DFT results

formula; symmetry; system; functional; result
V2TaNbO8; C2/m; -; MS2; "mean density of states in a window of roughly ±0.4 eV centred on E_F 0.163 states/eV per atom; DOS spin polarization near E_F 68.08 %; largest local magnetic moment (spin contribution) 1.754 μB"
monoclinic Ti₇IrSi₈; Pm; under biaxial strain of -1% in the (001) plane; DFT-PBEsol; "mean density of states in a window of roughly ±0.4 eV centred on E_F 0.493 states/eV per atom; energy difference ΔE with respect to the unstrained lattice 2.596 meV per atom; average in-plane stress (tensile positive) -2.727 GPa"